Ta2ThO7 in C2/m
functional: DFT-r2SCAN
vibrational free energy (50 K): 67 meV/atom
vibrational free energy (100 K): 65 meV/atom
vibrational free energy (200 K): 55 meV/atom
vibrational free energy (298 K): 38 meV/atom
vibrational free energy (600 K): -51 meV/atom
vibrational free energy (1000 K): -224 meV/atom

Cd3BeS4 in I-42m
functional: DFT-r2SCAN
vibrational free energy (50 K): 41 meV/atom
vibrational free energy (100 K): 37 meV/atom
vibrational free energy (200 K): 19 meV/atom
vibrational free energy (298 K): -9 meV/atom
vibrational free energy (600 K): -133 meV/atom
vibrational free energy (1000 K): -357 meV/atom